DFT results

[PBEsol on HSE06 geometries] corundum (Al2O3), Nb_Al defect, charge 0, spin 1, about C3 symmetry, nucleus: Al with 6 O at 1.82 to 1.99 Å, 3.24 Å from the atom with the most spin, mean of 3 alike: ²⁷Al quadrupolar coupling constant = -3.37 MHz, integrated spin magnetization in the atom's Voronoi volume = 0.006 electrons
[r2SCAN on HSE06 geometries] wurtzite AlN in #186, Zn_Al-Zn_Al associate, charge +1, spin 3/2, about Cs symmetry, nucleus: Al with 4 N at 1.87 to 1.91 Å, 1.91 Å from the atom with the most spin, mean of 2 alike, the lower in isotropic coupling's size of 2 such: ²⁷Al quadrupolar coupling constant = 4.33 MHz, integrated spin magnetization in the atom's Voronoi volume = -0.003 electrons